Simulation summary

When a ZrS2-supported HfSSe layer (S-Hf-Se bottom to top) in AbC BcA registry (sites lettered from the bottom, anions in capitals, strained to a common lattice) is calculated with HSE06-D3(BJ) on r²SCAN+rVV10 geometries (remark: not checked against measurements; sensitive to the layer spacing, which this method didn't relax), the total energy relative to the AbC AbC-stacked bilayer is 30.75 meV per unit cell.
When a parallel bilayer of CdI2-type ZnBr2 on SnSe2 in AbC CaB stacking (sites lettered from the bottom, anions in capitals, strained to a common lattice) is calculated with r²SCAN+rVV10 (remark: not checked against measurements), the total energy relative to the AbC AbC-stacked bilayer is 62.02 meV per unit cell, the vertical separation between the closest atomic planes of neighboring layers is 3.886 Å and the electrostatic potential difference (vacuum above minus vacuum below) is 43.4 mV.
When ZrSSe/ZrSe2 heterobilayer (top/bottom) in AbC/CaB stacking, upper layer Se-Zr-S bottom to top (sites lettered from the bottom, anions in capitals, strained to a common lattice) is calculated with HSE06-D3(BJ) on r²SCAN+rVV10 geometries (remark: not checked against measurements; sensitive to the layer spacing, which this method didn't relax), the total energy relative to the AbC AbC-stacked bilayer is 141.13 meV per unit cell.
We ran r²SCAN+rVV10 on the ZrSSe/SnS2 heterobilayer (ZrSSe on top, ordered S-Zr-Se from the bottom) at the midpoint between the AbC AbC and AbC BcA stackings (sites lettered from the bottom, anions in capitals, strained to a common lattice) (remark: not checked against measurements) and found that its total energy relative to the AbC AbC-stacked bilayer is 21.21 meV per unit cell, its vertical separation between the closest atomic planes of neighboring layers is 3.158 Å and its electrostatic potential difference (vacuum above minus vacuum below) is -38.9 mV.